(101)-oriented alpha-cristobalite SiO2 with a silanol number of 4.9 OH/nm2 (all single silanols), reaction In-O-H* + SiH3(NiPr2) → In-O-SiH3* + HNiPr2 (next cycle's ligand exchange; following O-H* + InMe3 → O-InMe2* + CH4 and then O-InMe2* + H2O → O-InMe(OH)* + CH4 and then O-InMe(OH)* + H2O → O-In(OH)2* + CH4; the grafted In is bonded to one O and one OH of the surface), cell area 1.63 nm² by RPBE//r²SCAN+rVV10 (remark: not checked against measurements; other bonds change too; the starting surface has a lower form) → reaction energy after byproduct desorption, relative to the separated reactants -0.69 eV, energy change on going from infinitely separated reactants to surface-bound products, before any desorb -0.64 eV, gaseous product desorption energy -0.05 eV
RhAl in Pm-3m, Fe migration by the vacancy mechanism, on Al's site, paired with a vacancy of Al by r2SCAN meta-GGA → iron Bader net charge in the minimum-energy state 0.69 e, m_Fe, lowest-energy state 3.30 μ_B, defect-induced volume change upon relaxation, lowest-energy state -5.9 Å^3, nearest iron-rhodium separation in the lowest-energy state 2.58 Å, nearest iron-aluminum separation in the lowest-energy state 2.95 Å
hafnon (HfSiO4), Hf-site Zn (Zn_Hf), total magnetization (μB): 1 for q = +1, 0 for q = 0 by DD-r²SCAN (remark: the same atoms are lower as another defect; such values missed their lab check) → ħΩ (charge +1, +1/0 configuration coordinate) 28 meV, structural relaxation energy of the q = 0 state from the atomic positions of the q = +1 state 1.58 eV, Huang–Rhys factor for lattice relaxation after the charge-state change +1 → 0, evaluated in charge state 0 43, ħΩ (charge 0, +1/0 configuration coordinate) 32 meV, luminescence band width at 0 K for capture of an electron by the defect with charge +1 0.60 eV
Al3Sc in Pm-3m, K on Al's site by PBEsol on r²SCAN geometries (remark: not checked against measurements) → solution energy of K relative to bulk K and bulk Al 4.12 eV
Si3N4 capped with SiO2, added O atom (bonded to 1 Si at 1.63 Å; 0.7 Å into the amorphous SiO2 from the interface) at a Si dangling bond (backed by two N and one O) with added O (charge 0; spin moment 1 μB; at the interface) in a stack by HSE06 hybrid DFT (remark: one small model of the interface; a lower structure may be missing) → ground-state intrinsic atomic orbital (IAO) charge on the oxygen atom -0.52 e
bare Au(111) substrate, ordered monolayer of the thiol C11H24OS (R-SH → RS* + ½ H2, R = 11-hydroxyundecyl) by BEEF-vdW on rev-vdW-DF2 geometries (remark: this kind of calculation missed its lab check; without the metal adatoms that real thiolates bind; without the herringbone reconstruction) → surface density that minimises the energy per adsorbed molecule (3.92, 4.58 and 5.49 compared) 4.58 molecules/nm²
bilayer of α-In2Se3-type Ga2Te3 (fourfold side down) in AbBcA AcCbA stacking, stacking sequence read from the bottom up, capital letters denote anions by optB86b-vdW (remark: not checked against measurements; rough, as the gap is nearly or fully closed; a layer's own planes slip at some shifts, so it may keep its form only by symmetry) → electrostatic potential jump from the vacuum below to the vacuum above -854.2 mV
h-BN in P63/mmc, B on N's site next to Si on B's site, at the measured lattice, charge -1, atom: B with 2 B at 1.60 Å and 1 Si at 1.75 Å, part of the defect by r²SCAN ΔSCF (remark: such values missed their lab check, which had only other elements) → B 1s core-level shift relative to the perfect crystal -6.44 eV, initial-state B 1s binding-energy shift with respect to the pristine crystal -5.22 eV, ΔEB(B 1s) due to final-state effects (vs. the pristine host) -1.22 eV
the second intermediate in the aqueous cleavage of the Si-Si bond of Si(OH)F-Si on an edge of a ten-atom cage cut from silicon and capped with H, as on a (100) face (a cluster model of silicon) by F⁻ with NH4⁺, 3 further explicit waters, etchant at 1 mol/L, its parts already together, associative path; at this point: with the bond broken and a new group on the center by ωB97M-V/SMD//B3LYP-D4 → IAO-derived charge of the silicon center 1.65 e, intrinsic atomic orbital (IAO) charge of the departing silicon -0.37 e
amorphous In-Ga oxide (In:Ga = 1:5), Ga atom (bonded to 5 O; 3.09 Å from the defect) at interstitial H (charge -1; as a hydroxyl; nearest metals Ga at 2.3 Å, Ga at 2.5 Å, Ga at 2.6 Å, Ga at 2.7 Å and Ga at 2.9 Å) by HSE06 on r²SCAN geometries (remark: such values missed their lab check; a learned potential made the glass; metals trap two of the electrons, and in HSE06 such forms are almost never as stable as charge +1; includes a lasting rearrangement of the glass) → ⁷¹Ga quadrupolar coupling constant C_Q -19.2 MHz
amorphous Ga-Zn oxide (Ga:Zn = 2:1), O atom (of a hydroxyl; neighbours Zn at 1.89 Å (which has 4 O), Zn at 1.89 Å (4 O); H at 0.992 Å; 0.99 Å from the defect) at interstitial H (charge +1; as a hydroxyl; nearest metals Zn at 2.3 Å, Ga at 2.4 Å, Zn at 2.5 Å, Ga at 2.7 Å and Ga at 3.2 Å), 1 eV broadening, energy scale calibrated to ZnO's measured peak by r²SCAN with half a core hole (remark: not checked against measurements; a learned potential made the glass; includes a lasting rearrangement of the glass) → O K-edge XAS peak cross-section (1st of 3 peaks) 0.74 Mb, peak absorption cross section at the oxygen K edge (2nd peak out of 3) 1.03 Mb, O K-edge XAS peak height (absolute cross section, 3rd of 3 peaks) 0.96 Mb
surface-hydroxylated m-ZrO2(-111) (4.5 OH_br/nm²), Hf atom (in C6H17HfN2O; bonded to 2 N and O, and to 2 O of the surface) of the adsorbed product of the step O-Hf(NEtMe)3* + H2O → O-Hf(NEtMe)2(OH)* + HNEtMe (earlier: Hf(NEtMe)4 binds at O-H and loses NEtMe as HNEtMe), surface concentration Γ = 0.75 nm⁻² by r²SCAN ΔSCF on r²SCAN+rVV10 geometries (remark: its lab check passed, but had no case like this; its calibration, in a metal, may not carry over; the product may have lower forms; less sure for a transition metal in a compound) → Hf 4f7/2 core ionization energy (relative to the vacuum level of the surface with no adsorbate, calibrated using one experimental peak) 20.33 eV